[rev-vdW-DF2//r²SCAN+rVV10] fluorinated monoclinic HfO2(-111), with 18.3 F per nm², reaction Hf* + 4 F* + 2 CF3COOH(g) → Hf vacancy + HfF2(CF3COO)2(g) + 2 HF(g) at a top Hf atom (originally bonded to 6 F; already out on the surface, 6.3 Å from its lattice site), in a rebuilt form of the surface, 1.31 nm² cell (remark: r2SCAN+rVV10 missed its lab check on which materials etch; the surface has many rebuilt forms, and lower ones may exist; the surface is metastable, as it has a lower form): energy change of the overall reaction per etched atom = 2.52 eV
[r²SCAN on HSE06 geometries] 4H-SiC, vanadium incorporated on the Si sublattice next to F incorporated on the C sublattice, 4H polytype, charge +2, spin 1, on the hexagonal site of C and the quasi-cubic site of Si, about C1 symmetry, nucleus: F with 1 Si at 1.86 Å and 1 V at 2.06 Å, part of the defect, 2.06 Å from the atom with the most spin (remark: in a test radical the isotropic part was over 25% off the all-electron value): isotropic ¹⁹F hyperfine coupling constant = 31.0 MHz, anisotropic ¹⁹F hyperfine constant b (A∥ = a + 2b) = -7.77 MHz
[GGA-PBEsol] hydroxylated α-cristobalite SiO₂(101) (single silanols, 4.9 OH/nm²), band of the Si-O stretch of OH bonded to Hf and Si (one mode per cell) at the reacting site after the step Hf-O-H* + SiH(NMe2)3 → Hf-O-SiH(NMe2)2* + HNMe2 (earlier: HfCl4 binds at O-H and loses Cl as HCl, then H2O replaces the grafted group's Cl with OH, releasing HCl (three times)), simulation cell of 1.6 nm² (remark: such values missed their lab check in r2SCAN+rVV10; the product may have lower forms): harmonic vibrational frequency = 831 cm^-1
[HSE] ordered In₀.₇₅Al₀.₂₅As in P-43m, point defect Pb_Al, ordered phase of the alloy (remark: this charge state isn't settled): r_min(Pb–As), charge state q = +1 = 2.69 Å, off-center distance of the Pb dopant, charge state +1 = 0.01 Å
[TASK] N_O defect near the interface between amorphous Al₂O₃ and the amorphous InGaZnO₄ beneath it, a-InGaZnO₄ side, 0.6 Å from interface 2, local coordination 1 Al + 1 Ga + 1 In (remark: one site in one model; includes a wider rearrangement of the stack; not converged with the cell's size; an unsure charge correction; the same calculation in HSE06 missed its lab check): disproportionation energy U_eff for 2 D^q → D^(q+1) + D^(q−1), q = +2 = -1.81 eV, disproportionation energy U_eff for 2 D^q → D^(q+1) + D^(q−1), q = +1 = 1.65 eV
[r²SCAN+rVV10] fluorinated (001)-oriented m-HfO₂ slab with 7.6 bridge-bonded F atoms per nm², F atom (bonded to Hf of the surface) of reacted SiF4 (split into F3Si (on Hf and O) and F (on Hf)), 0.95 nm⁻² coverage (remark: one of several forms of this termination; the surface is metastable, as it has a lower form; other products may be lower): bond length between adsorbate F and surface Hf = 1.91 Å, height above the topmost non-hydrogen atom of the adsorbate-free surface = 0.8 Å
[r²SCAN] TaB2 in P6/mmm, interstitial Pd (remark: not checked against measurements; the ideal crystal is unstable in this method; it pushes an atom of B off its site): solution energy of Pd relative to bulk Pd = 6.64 eV
[r²SCAN] monoclinic Hf₀.₅Zr₀.₅O₂, space group P21/c, doped with barium (3.12% of cation sites) and containing 1.56% compensating oxygen vacancies, coherent with the (001) plane of the polar phase at +1% biaxial strain, in its own most stable orientation, one SQS supercell (Zr₁₆Hf₁₅BaO₆₃) (remark: not checked against measurements): total energy relative to the ferroelectric orthorhombic (Pca2_1) film = -34.6 meV per formula unit
[HSE] V_As + 2H defect close to the interface of Al₂O₃ on In₀.₅Ga₀.₅As(001) with cation termination, 2.0 Å into the In₀.₅Ga₀.₅As from interface 1, its upper cation-terminated (001) face against Al₂O₃ (remark: one site in one model; includes a wider rearrangement of the stack; not checked against measurements): binding energy (positive if bound) relative to 2 separate atoms of interstitial H 7.3 Å into the In0.5Ga0.5As (Fermi level at mid-gap of In0.5Ga0.5As) = 1.73 eV, binding energy (positive if bound) relative to 2 separate atoms of interstitial H 7.3 Å into the In0.5Ga0.5As (Fermi level at the CBM of In0.5Ga0.5As) = 2.25 eV
[r²SCAN on HSE06 geometries] C-type Y₂O₃, (Va_Y–N_O) defect complex, charge -3, spin 1/2, on the Y site with 6 O at a mean 2.28 Å, about C1 symmetry, nucleus: O with 4 Y at 2.22 to 2.38 Å, 2.89 Å from the atom with the most spin (remark: in a test radical the isotropic part was over 25% off the all-electron value): isotropic hyperfine parameter a for ¹⁷O = -7.14 MHz, ¹⁷O dipolar hyperfine coupling T (A∥ = a_iso + 2T) = -4.02 MHz
[transition-state theory on r²SCAN+rVV10] single Mn atom adsorbed on clean NiAl(110) (remark: this method missed its lab check on barriers): Γ_hop per path in the easiest direction at 25 °C = 380000 s⁻¹, Γ_hop per path in the easiest direction at 100 °C = 1.1e+07 s⁻¹, Γ_hop per path in the easiest direction at 250 °C = 4.7e+08 s⁻¹, Γ_hop per path in the easiest direction at 400 °C = 3.8e+09 s⁻¹
[CCSD(T)//ωB97X-D3(BJ)] vapor-phase ligand metathesis of RhCl₃ with SiH(CH₃)₃ giving RhHCl₂ and SiCl(CH₃)₃ (remark: not checked against measurements; a ground state's spin is unsure; a large T1 diagnostic): H(products) − H(reactants) at 298 K = -131.8 kJ mol⁻¹